Calculated properties

amorphous form of InGaZnO4, O atom (bonded to 1 In, 1 Ga and 1 Zn; 3.19 Å from the defect) at interstitial H (charge -1; as H on metal; nearest metals Zn at 1.7 Å, Zn at 1.7 Å, Zn at 2.6 Å, Zn at 2.8 Å and Zn at 3.3 Å); HSE06 on r2SCAN geometries (remark: such values missed their lab check; a learned potential made the glass; usually not the lowest form at this charge; includes a lasting rearrangement of the glass); C_Q(¹⁷O): 4.72 MHz